Computed values

Formula, Symmetry, Functional, Remark, E_form [eV/atom]
CoSn₄, "Ccce, orthorhombic", DFT (r2SCAN), -, 0.08
ordered MoS₀.₂₅Se₀.₇₅Te, "Cm, monoclinic", DFT (LDA), doubtful: it includes the strain energy of another functional's geometry, -0.53
HgZn6S7, R3m, DFT (PBEsol), -, -0.71
MgZr₃N, "Pm-3m, cubic", vdW-DF-cx, -, -0.89
WSTe, "P6₃mc, hexagonal", rev-vdW-DF2, -, -0.45
Mo₂Co₃Ag₂, "R3m, rhombohedral", DFT (PBEsol), -, 0.37
Bi6S2Te7, C2/m, SG4, doubtful: it includes the strain energy of another functional's geometry, -0.21
Mg₃Cd₂HgSe₆, "P3m1, trigonal", PET-OMat-S (machine-learned potential), -, -0.86
RbK4CuSb2, R-3m, DFT (PBEsol), -, -0.35
Ta5Cd2C3, R-3m, DFT (PBEsol), -, -0.44
CoNiV2Sb4, P-31m, GAM, doubtful: it includes the strain energy of another functional's geometry, 0.23
SrPbLa₂CoTe₂O₁₂, "R3, rhombohedral", DFT (r2SCAN), -, -2.18
Co2Ni2SnSi, Pmc21, PET-OMat-S (machine-learned potential), -, -0.20
As₂O₂Se, "I4/mmm, tetragonal", DFT (PBEsol), -, -0.59
MgBi₂O₆, "Cmmm, orthorhombic", SOGGA, -, -1.27
AgScS₂O₈, "C2/m, monoclinic", DFT (r2SCAN), -, -1.91
CaMg2BN3, I4/mmm, DFT (LDA), -, -1.32
ordered Mg₀.₂₅Zn₀.₇₅Se₀.₇₅Te₀.₂₅, "P3m1, trigonal", PET-OMAD-S+D3(BJ) (machine-learned potential), -, -0.65
Co₃Fe₂RuO₈, "Cm, monoclinic", PBE+U, -, -1.44
Ga₇AsSb₆, "I-4m2, tetragonal", hybrid DFT (HSE06), -, -0.27
Sr₂Pd₄ZnGe₃, "P-4m2, tetragonal", WC, doubtful: it includes the strain energy of another functional's geometry, -0.71
VPt, "P4/mmm, tetragonal", PET-OMat-S (machine-learned potential), -, -0.56
Nb₂MnCu₉, "P4/mmm, tetragonal", DFT (r2SCAN), not the ground state; doubtful: it includes the strain energy of another functional's geometry, 0.24
ZnGa₂AsPO₇, "R3, rhombohedral", DFT (PBEsol), -, -1.57